{"formula": "beta-Ge3N4", "sg": "P63/m", "xc": "DFT (LDA)", "remark": "doubtful: it includes the strain energy of another functional's geometry", "heat of formation [eV per atom]": -0.3, "lab value": "Ge3N4 (phase not stated): formation enthalpy -15.1 kcal/mol (298 K)"}
{"formula": "Br3CdCl3Ti", "case": "free-standing 2D crystal", "xc": "PET-OMat-S (machine-learned potential)", "heat of formation [eV per atom]": -1.4}
{"formula": "LiLaCdP2", "sg": "Pmmm", "xc": "MS2", "remark": "doubtful: it includes the strain energy of another functional's geometry", "heat of formation [eV per atom]": -0.8}
{"formula": "YTi2AlN4", "sg": "P-42m", "xc": "DFT-PBEsol", "heat of formation [eV per atom]": -1.4}
{"formula": "AsSbSeTe2", "sg": "R3m", "xc": "PBE+D3(BJ)", "heat of formation [eV per atom]": -0.1}
{"formula": "AlGaO3", "sg": "R-3", "xc": "WC", "remark": "doubtful: it includes the strain energy of another functional's geometry", "heat of formation [eV per atom]": -2.5}
{"formula": "BrPPd", "sg": "P2_12_12_1", "xc": "PET-OMAD-S (machine-learned potential)", "heat of formation [eV per atom]": -0.2}
{"formula": "GaInP2", "sg": "Amm2", "xc": "PBE+D3", "remark": "doubtful: it includes the strain energy of another functional's geometry", "heat of formation [eV per atom]": -0.3}